Simulation summary

the potassium cerium scandium sulfide K2CeScS4 in P2/m was studied in r²SCAN+rVV10, where its CBM effective mass equals 0.82 mₑ. the lithium silver calcium chloride LiAgCaCl4 in Imma was studied in DFT (r2SCAN), where its CBM effective mass equals 0.48 mₑ. the cesium sodium bismuth arsenide Cs4Na2BiAs in P-6m2 was studied in r²SCAN+rVV10, where its CBM effective mass equals 0.17 mₑ. the yttrium bismuth hydride Y2BiH3 in C2/m was studied in DFT (r2SCAN), where its CBM effective mass equals 0.49 mₑ. Within DFT (r2SCAN), the lithium calcium aluminum hydride LiCaAlH6 in P-31c is found to have a CBM effective mass of 0.54 mₑ. Rb3CeP2O8 in P-3m1 was studied in r²SCAN+U, where its CBM effective mass equals 28.00 mₑ. the rubidium thallium lead bromide Rb2Tl2PbBr6 in C2/m was studied in r²SCAN+rVV10, where its CBM effective mass equals 0.52 mₑ. C13H13NO6 in P-1 was studied in r²SCAN+rVV10, where its CBM effective mass equals 7.50 mₑ. Within r²SCAN+rVV10, the potassium sodium vanadium sulfide K2NaVS4 in Pmn21 is found to have a CBM effective mass of 2.00 mₑ. Ti4Pb2O9F2 in C2/m was studied in DFT (r2SCAN), where its CBM effective mass equals 2.40 mₑ. the sodium silver copper fluoride Na3Ag3CuF8 in C2/m was studied in DFT (r2SCAN), where its CBM effective mass equals 11.00 mₑ. Within DFT (r2SCAN), SrLa2SnO6 in R3 is found to have a CBM effective mass of 0.59 mₑ. Within DFT (r2SCAN), the tin fluoride SnF3 in Fm-3m is found to have a CBM effective mass of 0.52 mₑ. Within r²SCAN+rVV10, RbK2Ag3Bi2 intermetallic in R-3m is found to have a CBM effective mass of 0.25 mₑ. the barium copper titanium oxide BaCu3Ti4O12 in Im-3 was studied in DFT (r2SCAN), where its CBM effective mass equals 2.10 mₑ. Within DFT (r2SCAN), BiTeO4 in Cc is found to have a CBM effective mass of 0.94 mₑ.